Formula; Space group; Case; Functional; Result
(21-31)-oriented ThB2 surface; P6/mmm, No. 191; -; r2SCAN; work function Φ 2.7 eV
Sc3WRu4; P4/mmm; (100) surface; r2SCAN; work function Φ 3.1 eV
SbB3O6; Cc, No. 9; -; r2SCAN; magnetization M 0.0 Bohr magnetons per atom
CdBa2As2; Pmmn, No. 59; -; HSE06; calculated Eg 1.0 eV
In2TeSe; P-6m2; -; HSE06; calculated Eg 0.7 eV
TiNa2N2; Ibam, No. 72; -; GW (G₀W₀@r2SCAN); calculated Eg 3.4 eV
RuO2; Pnma; (101) surface; r2SCAN+rVV10; surface energy per unit area 1.2 J/m^2
Ni2P; Fm-3m, No. 225; -; r2SCAN; B0 201 GPa
CsAuSn15Te15; P1; -; r2SCAN+rVV10; V/N 32 Å^3/atom
SnCu12Si5O18; P1, No. 1; -; B3LYP; heat of formation -1.6 eV/atom
Sc6AuLiI12; R-3, No. 148; -; r2SCAN+rVV10; "calculated density 5.10 g/cm³; energy relative to competing phases -8 meV per atom; atomisation energy per atom 3.73 eV/atom"
W2Ge3Si; P-4m2; -; r2SCAN; V/N 15 Å^3/atom